DFT results

Within r²SCAN, magnesium tungstate (Pbcn) is found to have a vibrational free energy (50 K) of 75 meV/atom, a vibrational free energy (100 K) of 74 meV/atom, a vibrational free energy (200 K) of 67 meV/atom, a vibrational free energy (298 K) of 52 meV/atom, a vibrational free energy (600 K) of -26 meV/atom and a vibrational free energy (1000 K) of -183 meV/atom.

Within r2SCAN+rVV10, SnGaCuSe₄ (I4̄) is found to have a vibrational free energy (50 K) of 27 meV/atom, a vibrational free energy (100 K) of 21 meV/atom, a vibrational free energy (200 K) of -2 meV/atom, a vibrational free energy (298 K) of -36 meV/atom, a vibrational free energy (600 K) of -183 meV/atom and a vibrational free energy (1000 K) of -438 meV/atom.

LaLi₂NaP₂ (P3̄m1) was studied in r²SCAN, where its vibrational free energy (50 K) equals 43 meV/atom, its vibrational free energy (100 K) equals 40 meV/atom, its vibrational free energy (200 K) equals 27 meV/atom, its vibrational free energy (298 K) equals 4 meV/atom, its vibrational free energy (600 K) equals -108 meV/atom and its vibrational free energy (1000 K) equals -315 meV/atom.

Within r²SCAN, Bi₂GdO₄I (P4/mmm) is found to have a vibrational free energy (50 K) of 44 meV/atom, a vibrational free energy (100 K) of 40 meV/atom, a vibrational free energy (200 K) of 23 meV/atom, a vibrational free energy (298 K) of -4 meV/atom, a vibrational free energy (600 K) of -125 meV/atom and a vibrational free energy (1000 K) of -343 meV/atom.

Within r²SCAN, MnZn₄Se₅ (Cm) is found to have a vibrational free energy (50 K) of 28 meV/atom, a vibrational free energy (100 K) of 23 meV/atom, a vibrational free energy (200 K) of 1 meV/atom, a vibrational free energy (298 K) of -32 meV/atom, a vibrational free energy (600 K) of -176 meV/atom and a vibrational free energy (1000 K) of -426 meV/atom.

BaTb2S4 (Pnma) was studied in r2SCAN+rVV10, where its vibrational free energy (50 K) equals 31 meV/atom, its vibrational free energy (100 K) equals 27 meV/atom, its vibrational free energy (200 K) equals 8 meV/atom, its vibrational free energy (298 K) equals -22 meV/atom, its vibrational free energy (600 K) equals -156 meV/atom and its vibrational free energy (1000 K) equals -394 meV/atom.

Within r2SCAN+U, MnVO₅P (P1̄) is found to have a vibrational free energy (50 K) of 85 meV/atom, a vibrational free energy (100 K) of 84 meV/atom, a vibrational free energy (200 K) of 77 meV/atom, a vibrational free energy (298 K) of 63 meV/atom, a vibrational free energy (600 K) of -10 meV/atom and a vibrational free energy (1000 K) of -159 meV/atom.

NiTi3V2(PO4)6 (R3) was studied in r2SCAN+U, where its vibrational free energy (50 K) equals 92 meV/atom, its vibrational free energy (100 K) equals 91 meV/atom, its vibrational free energy (200 K) equals 85 meV/atom, its vibrational free energy (298 K) equals 72 meV/atom, its vibrational free energy (600 K) equals 2 meV/atom and its vibrational free energy (1000 K) equals -142 meV/atom.

Mn2SiSe4 (Pnma) was studied in r²SCAN, where its vibrational free energy (50 K) equals 31 meV/atom, its vibrational free energy (100 K) equals 26 meV/atom, its vibrational free energy (200 K) equals 5 meV/atom, its vibrational free energy (298 K) equals -26 meV/atom, its vibrational free energy (600 K) equals -166 meV/atom and its vibrational free energy (1000 K) equals -410 meV/atom.

Within r²SCAN, SrGeIrO₆ (P3̄1c) is found to have a vibrational free energy (50 K) of 70 meV/atom, a vibrational free energy (100 K) of 68 meV/atom, a vibrational free energy (200 K) of 59 meV/atom, a vibrational free energy (298 K) of 42 meV/atom, a vibrational free energy (600 K) of -43 meV/atom and a vibrational free energy (1000 K) of -211 meV/atom.

KCo(HCO2)3 (C2/c) was studied in r2SCAN+U, where its vibrational free energy (50 K) equals 142 meV/atom, its vibrational free energy (100 K) equals 140 meV/atom, its vibrational free energy (200 K) equals 130 meV/atom, its vibrational free energy (298 K) equals 114 meV/atom, its vibrational free energy (600 K) equals 38 meV/atom and its vibrational free energy (1000 K) equals -107 meV/atom.

CrBr2 (C2/m) was studied in r2SCAN+U+rVV10, where its vibrational free energy (50 K) equals 24 meV/atom, its vibrational free energy (100 K) equals 17 meV/atom, its vibrational free energy (200 K) equals -8 meV/atom, its vibrational free energy (298 K) equals -45 meV/atom, its vibrational free energy (600 K) equals -202 meV/atom and its vibrational free energy (1000 K) equals -469 meV/atom.

Sn₃Ag₄Se₈ (R3̄m) was studied in r2SCAN+rVV10, where its vibrational free energy (50 K) equals 20 meV/atom, its vibrational free energy (100 K) equals 13 meV/atom, its vibrational free energy (200 K) equals -14 meV/atom, its vibrational free energy (298 K) equals -54 meV/atom, its vibrational free energy (600 K) equals -219 meV/atom and its vibrational free energy (1000 K) equals -497 meV/atom.

4H-aluminum nitride (P6₃mc) was studied in r²SCAN, where its vibrational free energy (50 K) equals 99 meV/atom, its vibrational free energy (100 K) equals 99 meV/atom, its vibrational free energy (200 K) equals 96 meV/atom, its vibrational free energy (298 K) equals 88 meV/atom, its vibrational free energy (600 K) equals 36 meV/atom and its vibrational free energy (1000 K) equals -84 meV/atom.

PdCu₂O₄ (P1̄) was studied in r²SCAN, where its vibrational free energy (50 K) equals 64 meV/atom, its vibrational free energy (100 K) equals 62 meV/atom, its vibrational free energy (200 K) equals 54 meV/atom, its vibrational free energy (298 K) equals 38 meV/atom, its vibrational free energy (600 K) equals -47 meV/atom and its vibrational free energy (1000 K) equals -216 meV/atom.

CuLaO₃ (Pbcm) was studied in r²SCAN, where its vibrational free energy (50 K) equals 61 meV/atom, its vibrational free energy (100 K) equals 59 meV/atom, its vibrational free energy (200 K) equals 49 meV/atom, its vibrational free energy (298 K) equals 32 meV/atom, its vibrational free energy (600 K) equals -60 meV/atom and its vibrational free energy (1000 K) equals -237 meV/atom.

LiSr₂CN₂Br₃ (Fd3̄m) was studied in r²SCAN, where its vibrational free energy (50 K) equals 55 meV/atom, its vibrational free energy (100 K) equals 50 meV/atom, its vibrational free energy (200 K) equals 29 meV/atom, its vibrational free energy (298 K) equals -2 meV/atom, its vibrational free energy (600 K) equals -134 meV/atom and its vibrational free energy (1000 K) equals -366 meV/atom.

Ir₂BaO₆ (R3) was studied in r²SCAN, where its vibrational free energy (50 K) equals 65 meV/atom, its vibrational free energy (100 K) equals 63 meV/atom, its vibrational free energy (200 K) equals 53 meV/atom, its vibrational free energy (298 K) equals 35 meV/atom, its vibrational free energy (600 K) equals -56 meV/atom and its vibrational free energy (1000 K) equals -232 meV/atom.

Within r²SCAN, lithium tungstate (R3̄) is found to have a vibrational free energy (50 K) of 75 meV/atom, a vibrational free energy (100 K) of 73 meV/atom, a vibrational free energy (200 K) of 64 meV/atom, a vibrational free energy (298 K) of 47 meV/atom, a vibrational free energy (600 K) of -37 meV/atom and a vibrational free energy (1000 K) of -203 meV/atom.

Within r²SCAN, Gd3SbO7 (Cmcm) is found to have a vibrational free energy (50 K) of 60 meV/atom, a vibrational free energy (100 K) of 58 meV/atom, a vibrational free energy (200 K) of 47 meV/atom, a vibrational free energy (298 K) of 28 meV/atom, a vibrational free energy (600 K) of -68 meV/atom and a vibrational free energy (1000 K) of -251 meV/atom.

Within r2SCAN+rVV10, Sn2TeAt2 (R-3m) is found to have a vibrational free energy (50 K) of 10 meV/atom, a vibrational free energy (100 K) of -2 meV/atom, a vibrational free energy (200 K) of -41 meV/atom, a vibrational free energy (298 K) of -92 meV/atom, a vibrational free energy (600 K) of -295 meV/atom and a vibrational free energy (1000 K) of -623 meV/atom.

Within r²SCAN, kotulskite (PdTe) (P63/mmc) is found to have a vibrational free energy (50 K) of 17 meV/atom, a vibrational free energy (100 K) of 10 meV/atom, a vibrational free energy (200 K) of -19 meV/atom, a vibrational free energy (298 K) of -61 meV/atom, a vibrational free energy (600 K) of -232 meV/atom and a vibrational free energy (1000 K) of -519 meV/atom.

Cu2Ga2TeS3 (C2) was studied in r²SCAN, where its vibrational free energy (50 K) equals 35 meV/atom, its vibrational free energy (100 K) equals 31 meV/atom, its vibrational free energy (200 K) equals 12 meV/atom, its vibrational free energy (298 K) equals -16 meV/atom, its vibrational free energy (600 K) equals -146 meV/atom and its vibrational free energy (1000 K) equals -377 meV/atom.

In₂O₅P (P1̄) was studied in r²SCAN, where its vibrational free energy (50 K) equals 79 meV/atom, its vibrational free energy (100 K) equals 77 meV/atom, its vibrational free energy (200 K) equals 68 meV/atom, its vibrational free energy (298 K) equals 52 meV/atom, its vibrational free energy (600 K) equals -32 meV/atom and its vibrational free energy (1000 K) equals -196 meV/atom.

LaGeSbO₆ (P312) was studied in r²SCAN, where its vibrational free energy (50 K) equals 70 meV/atom, its vibrational free energy (100 K) equals 69 meV/atom, its vibrational free energy (200 K) equals 60 meV/atom, its vibrational free energy (298 K) equals 44 meV/atom, its vibrational free energy (600 K) equals -39 meV/atom and its vibrational free energy (1000 K) equals -204 meV/atom.

normal spinel Mg2TiO4 (Fd-3m) was studied in r²SCAN, where its vibrational free energy (50 K) equals 76 meV/atom, its vibrational free energy (100 K) equals 76 meV/atom, its vibrational free energy (200 K) equals 71 meV/atom, its vibrational free energy (298 K) equals 59 meV/atom, its vibrational free energy (600 K) equals -10 meV/atom and its vibrational free energy (1000 K) equals -157 meV/atom.

Ta6Zn7 (R-3m) was studied in r²SCAN, where its vibrational free energy (50 K) equals 29 meV/atom, its vibrational free energy (100 K) equals 26 meV/atom, its vibrational free energy (200 K) equals 7 meV/atom, its vibrational free energy (298 K) equals -23 meV/atom, its vibrational free energy (600 K) equals -157 meV/atom and its vibrational free energy (1000 K) equals -396 meV/atom.

Within r2SCAN+rVV10, Dy(OH)2Cl (P21/m) is found to have a vibrational free energy (50 K) of 138 meV/atom, a vibrational free energy (100 K) of 136 meV/atom, a vibrational free energy (200 K) of 127 meV/atom, a vibrational free energy (298 K) of 112 meV/atom, a vibrational free energy (600 K) of 33 meV/atom and a vibrational free energy (1000 K) of -120 meV/atom.

LaSiO3F (P-62c) was studied in r²SCAN, where its vibrational free energy (50 K) equals 76 meV/atom, its vibrational free energy (100 K) equals 74 meV/atom, its vibrational free energy (200 K) equals 65 meV/atom, its vibrational free energy (298 K) equals 48 meV/atom, its vibrational free energy (600 K) equals -37 meV/atom and its vibrational free energy (1000 K) equals -203 meV/atom.

Ba₂TeS (R3̄m) was studied in r2SCAN+rVV10, where its vibrational free energy (50 K) equals 18 meV/atom, its vibrational free energy (100 K) equals 11 meV/atom, its vibrational free energy (200 K) equals -18 meV/atom, its vibrational free energy (298 K) equals -59 meV/atom, its vibrational free energy (600 K) equals -228 meV/atom and its vibrational free energy (1000 K) equals -512 meV/atom.

Zn2SnSe4 (I-4) was studied in r2SCAN+rVV10, where its vibrational free energy (50 K) equals 26 meV/atom, its vibrational free energy (100 K) equals 21 meV/atom, its vibrational free energy (200 K) equals -1 meV/atom, its vibrational free energy (298 K) equals -35 meV/atom, its vibrational free energy (600 K) equals -183 meV/atom and its vibrational free energy (1000 K) equals -437 meV/atom.

C₁₂H₁₆MgO₈ (P2₁/c) was studied in r2SCAN+rVV10, where its vibrational free energy (50 K) equals 209 meV/atom, its vibrational free energy (100 K) equals 208 meV/atom, its vibrational free energy (200 K) equals 203 meV/atom, its vibrational free energy (298 K) equals 194 meV/atom, its vibrational free energy (600 K) equals 147 meV/atom and its vibrational free energy (1000 K) equals 49 meV/atom.